DFT results

According to DFT-PBEsol, Cs₂TiCl₃Br₃ [R3m, no. 160] (at 1.5 gigapascals) has an ε(0) of 7.5.